Simulation summary

Compound & Space group & System & Method & Remark & Result \\
\hline
Ca-Cu-Sn compound Ca2Cu2Sn & C2/c, No. 15 & - & r2SCAN+rVV10 & - & density of states within about 0.2 eV of the Fermi energy 0.305 states/eV per atom \\
vanadium selenide (V2Se3) & C2/m, No. 12 & - & SOGGA & - & density of states within about 0.2 eV of the Fermi energy 0.414 states/eV per atom \\
BaMgAg & I4/mmm & (100) surface, 11.8 Å film & GGA-PBEsol & - & density of states within about 0.2 eV of the Fermi energy 0.715 states/eV per atom \\
ordered SrMg0.8Zn0.2 & P4/mmm, No. 123 & - & HSE & - & density of states within about 0.2 eV of the Fermi energy 0.707 states/eV per atom \\
Ru3Al2B2 & Cmmm & (100) surface, 7.6 Å film & HSE & - & density of states within about 0.2 eV of the Fermi energy 0.295 states/eV per atom \\
Au-Ag compound Au3Ag4 & Immm, No. 71 & (010) slab, t_film = 6.1 Å & HSE12s & doubtful & density of states within about 0.2 eV of the Fermi energy 0.311 states/eV per atom \\
titanium tungsten germanide (Ti4WGe3) & I4/mcm, No. 140 & (101) slab, t_film = 9.0 Å & GGA-PBEsol & - & density of states within about 0.2 eV of the Fermi energy 0.974 states/eV per atom \\
titanium tin tantalum sulfide (TiSnTaS6) & Cm, No. 8 & 2D sheet, 2-layer slab & rev-vdW-DF2 & - & density of states within about 0.2 eV of the Fermi energy 0.296 states/eV per atom \\
W-Co-Pt compound W2Co3Pt4 & C2/m, No. 12 & (110) slab, t_film = 10.3 Å & HSEsol & - & density of states within about 0.2 eV of the Fermi energy 0.322 states/eV per atom; spin polarization near EF 3.15 %; largest local magnetic moment (spin contribution) 2.053 μ_B \\
Zr3FeCu & C2/m & (110) surface, 9.1 Å film & r²SCAN & - & density of states within about 0.2 eV of the Fermi energy 0.944 states/eV per atom \\
(0001)-oriented D019 MoCo3 surface & P6_3/mmc, No. 194 & t_film = 8.1 Å & WC & - & density of states within about 0.2 eV of the Fermi energy 1.059 states/eV per atom; spin polarization near EF -31.96 %; largest local magnetic moment (spin contribution) 0.605 μ_B \\
magnesium iridium platinum silicide (Mg4IrPtSi2) & P-6m2, No. 187 & (11-20) slab, t_film = 10.5 Å & HSE & - & density of states within about 0.2 eV of the Fermi energy 0.228 states/eV per atom \\
MgIrRhAl & F-43m & (110) surface, 8.5 Å film & HSE & doubtful & density of states within about 0.2 eV of the Fermi energy 0.393 states/eV per atom \\
ruthenium boride (RuB2) & - & (100) thin film, roughly 10 Å in thickness, outermost Ru sites occupied by Co & HSE & - & density of states within about 0.2 eV of the Fermi energy 0.203 states/eV per atom \\
V2Se & P4/nmm & sheet, 1 layer & HSE06+D3(BJ) & - & density of states within about 0.2 eV of the Fermi energy 0.612 states/eV per atom \\
Sr-Pt-Zn compound SrPt2Zn4 & P4_2/mnm, No. 136 & (001) slab, t_film = 10.3 Å & r2SCAN+SOC & - & density of states within about 0.2 eV of the Fermi energy 0.301 states/eV per atom \\
Rh-Cu compound Rh4Cu & I4/m, No. 87 & (110) slab, t_film = 4.2 Å & rev-vdW-DF2 & - & density of states within about 0.2 eV of the Fermi energy 2.274 states/eV per atom \\
palladium tin silicide (Pd6Sn2Si) & P-62m, No. 189 & (10-10) slab, t_film = 6.0 Å & vdW-DF-cx & - & density of states within about 0.2 eV of the Fermi energy 0.333 states/eV per atom \\
Ca-Ni compound Ca2Ni & Pnma, No. 62 & (010) slab, t_film = 7.9 Å & OFR2 & - & density of states within about 0.2 eV of the Fermi energy 0.821 states/eV per atom \\
Ag-Au-Cu-Sn compound AgAuCuSn & P2_1/m, No. 11 & (001) slab, t_film = 10.4 Å & GGA-PBEsol & - & density of states within about 0.2 eV of the Fermi energy 0.361 states/eV per atom \\
potassium sodium cadmium antimonide (KNaCd2Sb2) & P-3m1, No. 164 & - & WC & - & density of states within about 0.2 eV of the Fermi energy 0.050 states/eV per atom \\
ordered TiS0.5Te1.5 & Pm, No. 6 & 2D sheet, 2-layer slab & DFT-LDA & - & density of states within about 0.2 eV of the Fermi energy 0.405 states/eV per atom \\
Sc4Co2Au & R-3m & (0001) surface, 21.3 Å film & MS-B86bl & - & density of states within about 0.2 eV of the Fermi energy 0.575 states/eV per atom \\
Sc4Ag2InAl & R-3m & (10-10) surface, 4.2 Å film & HSE & - & density of states within about 0.2 eV of the Fermi energy 0.846 states/eV per atom \\
La-Ni-Au compound LaNiAu2 & Cmcm, No. 63 & (001) slab, t_film = 15.0 Å & vdW-DF-C09 & - & density of states within about 0.2 eV of the Fermi energy 0.484 states/eV per atom \\
(11-20)-oriented δ-Al3Ni2 surface & P-3m1, No. 164 & t_film = 4.0 Å & HSE & - & density of states within about 0.2 eV of the Fermi energy 0.487 states/eV per atom \\
Co3Ni & Pmmn & (001) surface, 12.8 Å film & r²SCAN & - & density of states within about 0.2 eV of the Fermi energy 0.681 states/eV per atom; spin polarization near EF -66.44 %; largest local magnetic moment (spin contribution) 2.036 μ_B \\
Ti4VN4 & I4/m & (001) surface, 8.4 Å film & r²SCAN & - & density of states within about 0.2 eV of the Fermi energy 0.470 states/eV per atom \\
Nb4SiBi2 & - & (100) thin film, around 10 Å in thickness, indices relative to the ordered structure's axes & GGA-PBEsol & - & density of states within about 0.2 eV of the Fermi energy 0.768 states/eV per atom \\
lanthanum chromium arsenide (LaCrAs2) & - & (11-20) thin film, around 8 Å in thickness, indices relative to the ordered structure's axes & mBEEF & - & density of states within about 0.2 eV of the Fermi energy 0.322 states/eV per atom; spin polarization near EF 42.29 %; largest local magnetic moment (spin contribution) 3.434 μ_B \\
Sc-Rh-Pd compound Sc4RhPd3 & P4/mmm, No. 123 & (110) slab, t_film = 9.1 Å & DFT-LDA & - & density of states within about 0.2 eV of the Fermi energy 0.627 states/eV per atom \\
Ru-Co-Ni compound Ru3Co2Ni2 & Cm, No. 8 & (010) slab, t_film = 3.9 Å & r²SCAN & - & density of states within about 0.2 eV of the Fermi energy 1.162 states/eV per atom; spin polarization near EF -25.82 %; largest local magnetic moment (spin contribution) 2.049 μ_B \\